Calculated properties

- Ca$_3$SbBr$_3$ (Pm-3m, No. 221): SCAN theoretical energy band gap 1.99 eV
- AgCuTeO (P4/nmm, No. 129): DFT-r2SCAN theoretical energy band gap 0.00 eV
- Li2BaSrSb2 (P-3m1), (11-20) surface, 12.1 Å film: DFT-HSE06 theoretical energy band gap 1.55 eV
- Ba$_2$AuP (110) (Fm-3m, No. 225), 13.8 Å thick layer: DFT-HSE06 theoretical energy band gap 0.87 eV